First-principles data

[DFT-HSE06] TaCo2 (Fd-3m, #227), -4.5% uniaxial strain along [111]: density of states within about 0.2 eV of the Fermi level = 0.490 states/eV per atom, spin polarisation near the Fermi level = 21.81 %, largest spin moment on one atom = 2.115 μB
[DFT-r2SCAN] Al4GaN4As (I-4m2, #119), +3% uniaxial strain along [001] (remark: doubtful): reflectance at 589 nm = 6.161 %, refractive index at 589 nm = 1.617